Calculations on spinel LiTi2O4 (Fd-3m) (double counting: following, bands: r2scan, kelvin: 600, wavelength: 5000) with r²SCAN+DMFT at 600 K with no U on the anions, paramagnetic yield a lowest plasmon energy ħω_p from DMFT (highest-conductivity or averaged polarization) of 1.46 eV.